crystal, space group, case, functional, remark, calculated band-gap energy [eV]
Cd3Sn2Te5, C2/m, -, DFT-HSE06, -, 0.00
Ti2MoZr6N3, C2/m, -1% uniaxial strain along [010], DFT-PBEsol, -, 0.00
Li₂RbCsSe₂, "P4mm, no. 99", -, mBEEF, -, 3.15
Mg3BN3, P63/mmc, -1.5% uniaxial strain along [1-100], DFT-HSE06, -, 2.50
CdLiNaO₂, "C2/m, no. 12", "biaxial ε_∥ = +0.75%, (001) plane", GW (G0W0@r2SCAN), -, 2.62
AuCa₂N, "R3m, no. 160", -, DFT-HSE06, doubtful: the result may have an error that comes from the set-up or the analysis, 0.96
Pb₂CaSrTeS₃, "Pm, no. 6", -, r2SCAN-L, -, 1.91
SnBaSeTe, "Pmm2, no. 25", -, DFT-HSE06, -, 0.81